{"compound": "tetragonal SrHfO3", "system": "Re atom occupying a Hf lattice site (ReHf), 1 in 8", "method": "DFT-r2SCAN", "remark": "doubtful: two programs disagree under PBEsol", "largest atomic spin magnetic moment [μ_B]": 1.688}
{"compound": "Ti3WRu2", "space_group": "P4/mmm", "method": "LDA (VWN)", "near-Fermi-level density of states (DOS, window half-width ≈ 0.2 eV) [states/eV per atom]": 0.590}
{"compound": "La3NPSb", "space_group": "P21/m", "system": "(110) surface, 11.5 Å film", "method": "vdW-DF3-opt1", "electron affinity χ [eV]": 3.24}
{"compound": "MgAl2B6", "system": "film, in (10-10) orientation,, about 14 Å thick ({11-20} on the underlying hexagonal axes)", "method": "DFT-r2SCAN", "computed energy band gap [eV]": 0.00}